PBEsol+DMFT at 600 K with J = 0.88 eV and a fixed double counting, paramagnetic gives hexagonal GeMn₃ScTi (P6₃mc) (j: 0.88, double counting: fixed, bands: pbesol, kelvin: 600) a DMFT gap in the paramagnetic phase of 0.0 eV, a mass enhancement m*/m from DFT+DMFT of 1.86, a coefficient of the T-linear electronic heat capacity per formula unit in DMFT of 21.9 mJ/(mol K²), a maximum persistent local moment μ_loc (one Cartesian component, paramagnetic DMFT) of 0.83 Bohr magnetons and a maximum DMFT instantaneous local moment √⟨m_z²⟩ of 2.25 Bohr magnetons.
r2SCAN+DMFT at 600 K with a fixed double counting, paramagnetic gives AlB2-type manganese diboride (double counting: fixed, bands: r2scan, kelvin: 600) a DMFT gap in the paramagnetic phase of 0.0 eV, a maximum persistent local moment μ_loc (one Cartesian component, paramagnetic DMFT) of 1.64 Bohr magnetons and a maximum DMFT instantaneous local moment √⟨m_z²⟩ of 2.38 Bohr magnetons. In experiments on MnB2 (P6/mmm), the band gap is 0 eV (a metal, no gap).
PBEsol+DMFT at 600 K with U = 6.9 eV and a fixed double counting, paramagnetic predicts that orthorhombic Al₂B₃Mn₃ (Cmcm) (u: 6.9, double counting: fixed, bands: pbesol, kelvin: 600) has a DMFT gap in the paramagnetic phase of 0.0 eV, a mass enhancement m*/m from DFT+DMFT of 2.34, a coefficient of the T-linear electronic heat capacity per formula unit in DMFT of 57.3 mJ/(mol K²), a maximum persistent local moment μ_loc (one Cartesian component, paramagnetic DMFT) of 0.96 Bohr magnetons and a maximum DMFT instantaneous local moment √⟨m_z²⟩ of 2.10 Bohr magnetons.
r2SCAN+DMFT at 600 K with a fixed double counting, paramagnetic gives hexagonal AlC₂Mn₃ (P6₃/mmc) (double counting: fixed, bands: r2scan, kelvin: 600) a DMFT gap in the paramagnetic phase of 0.0 eV, a maximum persistent local moment μ_loc (one Cartesian component, paramagnetic DMFT) of 1.69 Bohr magnetons and a maximum DMFT instantaneous local moment √⟨m_z²⟩ of 2.44 Bohr magnetons.
r2SCAN+DMFT at 600 K with a fixed double counting, paramagnetic predicts that orthorhombic Co₄In₃LiPd₂Zr₂ (Immm) (double counting: fixed, bands: r2scan, kelvin: 600) has a DMFT gap in the paramagnetic phase of 0.0 eV, a maximum persistent local moment μ_loc (one Cartesian component, paramagnetic DMFT) of 0.50 Bohr magnetons and a maximum DMFT instantaneous local moment √⟨m_z²⟩ of 1.49 Bohr magnetons.
r2SCAN+DMFT at 600 K with a fixed double counting, paramagnetic predicts that orthorhombic Al₄Co (Cmmm) has a DMFT gap in the paramagnetic phase of 0.0 eV, a mass enhancement m*/m from DFT+DMFT of 1.07, a coefficient of the T-linear electronic heat capacity per formula unit in DMFT of 2.4 mJ/(mol K²), a maximum DMFT instantaneous local moment √⟨m_z²⟩ of 1.25 Bohr magnetons and a maximum persistent local moment μ_loc (one Cartesian component, paramagnetic DMFT) of 0.00 Bohr magnetons.
PBEsol+DMFT at 600 K with a fixed double counting, paramagnetic gives Ta2Co3Ge (P63/mmc) (double counting: fixed, bands: pbesol, kelvin: 600) a DMFT gap in the paramagnetic phase of 0.0 eV, a mass enhancement m*/m from DFT+DMFT of 1.23, a coefficient of the T-linear electronic heat capacity per formula unit in DMFT of 18.0 mJ/(mol K²), a maximum persistent local moment μ_loc (one Cartesian component, paramagnetic DMFT) of 0.16 Bohr magnetons and a maximum DMFT instantaneous local moment √⟨m_z²⟩ of 1.46 Bohr magnetons.
r2SCAN+DMFT at 600 K with a fixed double counting, paramagnetic gives rhombohedral HfMn₄Ti (R3m) (double counting: fixed, bands: r2scan, kelvin: 600) a DMFT gap in the paramagnetic phase of 0.0 eV, a maximum persistent local moment μ_loc (one Cartesian component, paramagnetic DMFT) of 0.89 Bohr magnetons and a maximum DMFT instantaneous local moment √⟨m_z²⟩ of 2.23 Bohr magnetons.
PBEsol+DMFT at 600 K with a fixed double counting, paramagnetic gives tetragonal BaCo₂N₂ (I4/mcm) (double counting: fixed, bands: pbesol, kelvin: 600) a DMFT gap in the paramagnetic phase of 0.0 eV, a maximum persistent local moment μ_loc (one Cartesian component, paramagnetic DMFT) of 0.12 Bohr magnetons and a maximum DMFT instantaneous local moment √⟨m_z²⟩ of 1.52 Bohr magnetons.
PBEsol+DMFT at 600 K with a fixed double counting, paramagnetic gives orthorhombic CoNi₂Si₃V₃ (Pnma) a DMFT gap in the paramagnetic phase of 0.0 eV, a mass enhancement m*/m from DFT+DMFT of 1.48, a coefficient of the T-linear electronic heat capacity per formula unit in DMFT of 26.9 mJ/(mol K²), a maximum DMFT instantaneous local moment √⟨m_z²⟩ of 1.98 Bohr magnetons and a maximum persistent local moment μ_loc (one Cartesian component, paramagnetic DMFT) of 0.50 Bohr magnetons.
r2SCAN+DMFT at 600 K, paramagnetic predicts that cubic Cr₄O₁₂Sr₃ (Im3̄m) (double counting: following, bands: r2scan, kelvin: 600) has a DMFT gap in the paramagnetic phase of 0.0 eV, a maximum persistent local moment μ_loc (one Cartesian component, paramagnetic DMFT) of 0.77 Bohr magnetons and a maximum DMFT instantaneous local moment √⟨m_z²⟩ of 1.92 Bohr magnetons.
r2SCAN+DMFT at 600 K with a fixed double counting, paramagnetic predicts that cubic CoGa₂Mn₃Ti₂ (Pn3̄m) (double counting: fixed, bands: r2scan, kelvin: 600) has a DMFT gap in the paramagnetic phase of 0.0 eV, a maximum persistent local moment μ_loc (one Cartesian component, paramagnetic DMFT) of 1.36 Bohr magnetons and a maximum DMFT instantaneous local moment √⟨m_z²⟩ of 2.35 Bohr magnetons.
PBEsol+DMFT at 600 K with a fixed double counting, paramagnetic gives hexagonal AsCCr₂ (P6₃/mmc) (double counting: fixed, bands: pbesol, kelvin: 600) a DMFT gap in the paramagnetic phase of 0.0 eV, a mass enhancement m*/m from DFT+DMFT of 1.67, a coefficient of the T-linear electronic heat capacity per formula unit in DMFT of 17.7 mJ/(mol K²), a maximum persistent local moment μ_loc (one Cartesian component, paramagnetic DMFT) of 0.60 Bohr magnetons and a maximum DMFT instantaneous local moment √⟨m_z²⟩ of 2.02 Bohr magnetons.
PBEsol+DMFT at 600 K with a fixed double counting, paramagnetic predicts that orthorhombic Cr₃Ge₄Ti₂ (Pnma) (double counting: fixed, bands: pbesol, kelvin: 600) has a DMFT gap in the paramagnetic phase of 0.0 eV, a mass enhancement m*/m from DFT+DMFT of 2.48, a coefficient of the T-linear electronic heat capacity per formula unit in DMFT of 64.6 mJ/(mol K²), a maximum persistent local moment μ_loc (one Cartesian component, paramagnetic DMFT) of 1.58 Bohr magnetons and a maximum DMFT instantaneous local moment √⟨m_z²⟩ of 2.57 Bohr magnetons.
PBEsol+DMFT at 600 K with a fixed double counting, paramagnetic gives tetragonal CrGe₂ (P4/mmm) (double counting: fixed, bands: pbesol, kelvin: 600) a DMFT gap in the paramagnetic phase of 0.0 eV, a maximum persistent local moment μ_loc (one Cartesian component, paramagnetic DMFT) of 1.80 Bohr magnetons and a maximum DMFT instantaneous local moment √⟨m_z²⟩ of 2.62 Bohr magnetons.
r2SCAN+DMFT at 600 K with a fixed double counting, paramagnetic predicts that Mg3MnCoNi (F-43m) (double counting: fixed, bands: r2scan, kelvin: 600) has a DMFT gap in the paramagnetic phase of 0.0 eV, a maximum persistent local moment μ_loc (one Cartesian component, paramagnetic DMFT) of 2.88 Bohr magnetons and a maximum DMFT instantaneous local moment √⟨m_z²⟩ of 3.17 Bohr magnetons.
r2SCAN+DMFT at 600 K with a fixed double counting, paramagnetic predicts that monoclinic MnNiSi₂ (P2₁) (double counting: fixed, bands: r2scan, kelvin: 600) has a DMFT gap in the paramagnetic phase of 0.0 eV, a maximum persistent local moment μ_loc (one Cartesian component, paramagnetic DMFT) of 0.60 Bohr magnetons and a maximum DMFT instantaneous local moment √⟨m_z²⟩ of 1.89 Bohr magnetons.
r2SCAN+DMFT at 600 K with a fixed double counting, paramagnetic predicts that orthorhombic Fe₂GaGe₃Y₂ (Amm2) (double counting: fixed, bands: r2scan, kelvin: 600) has a DMFT gap in the paramagnetic phase of 0.0 eV, a maximum persistent local moment μ_loc (one Cartesian component, paramagnetic DMFT) of 1.39 Bohr magnetons and a maximum DMFT instantaneous local moment √⟨m_z²⟩ of 2.16 Bohr magnetons.
PBEsol+DMFT at 600 K with J = 0.3 eV and a fixed double counting, paramagnetic predicts that tetragonal CaCoN (P4₂/mmc) (j: 0.3, double counting: fixed, bands: pbesol, kelvin: 600) has a DMFT gap in the paramagnetic phase of 0.0 eV, a mass enhancement m*/m from DFT+DMFT of 1.90, a coefficient of the T-linear electronic heat capacity per formula unit in DMFT of 16.4 mJ/(mol K²), a maximum persistent local moment μ_loc (one Cartesian component, paramagnetic DMFT) of 0.47 Bohr magnetons and a maximum DMFT instantaneous local moment √⟨m_z²⟩ of 1.40 Bohr magnetons.
PBEsol+DMFT at 600 K with a fixed double counting, paramagnetic gives tetragonal As₃Fe₄Li₃P (P4mm) (double counting: fixed, bands: pbesol, kelvin: 600) a DMFT gap in the paramagnetic phase of 0.0 eV, a mass enhancement m*/m from DFT+DMFT of 2.85, a coefficient of the T-linear electronic heat capacity per formula unit in DMFT of 58.5 mJ/(mol K²), a maximum persistent local moment μ_loc (one Cartesian component, paramagnetic DMFT) of 1.18 Bohr magnetons and a maximum DMFT instantaneous local moment √⟨m_z²⟩ of 2.10 Bohr magnetons.
PBEsol+DMFT at 600 K with a fixed double counting, paramagnetic gives Zr3MnRuAlO (F-43m) (double counting: fixed, bands: pbesol, kelvin: 600) a DMFT gap in the paramagnetic phase of 0.0 eV, a local magnetic moment at long times in dynamical mean-field theory of 2.04 Bohr magnetons and a DMFT local moment μ_loc (instantaneous) of 2.8 Bohr magnetons.
PBEsol+DMFT at 600 K with a fixed double counting, paramagnetic gives tetragonal Ni₄Pd (I4/m) (double counting: fixed, bands: pbesol, kelvin: 600) a DMFT gap in the paramagnetic phase of 0.0 eV, a mass enhancement m*/m from DFT+DMFT of 2.10, a coefficient of the T-linear electronic heat capacity per formula unit in DMFT of 98.4 mJ/(mol K²), a maximum persistent local moment μ_loc (one Cartesian component, paramagnetic DMFT) of 0.36 Bohr magnetons and a maximum DMFT instantaneous local moment √⟨m_z²⟩ of 1.04 Bohr magnetons.
PBEsol+DMFT at 600 K, paramagnetic gives Ti7CrAl4N4 (P63mc) (double counting: following, bands: pbesol, kelvin: 600) a DMFT gap in the paramagnetic phase of 0.0 eV.
r2SCAN+DMFT at 600 K with a fixed double counting, paramagnetic gives cubic AlCMn₃ (Pm3̄m) (double counting: fixed, bands: r2scan, kelvin: 600) a DMFT gap in the paramagnetic phase of 0.0 eV, a local magnetic moment at long times in dynamical mean-field theory of 1.64 Bohr magnetons and a DMFT local moment μ_loc (instantaneous) of 2.48 Bohr magnetons.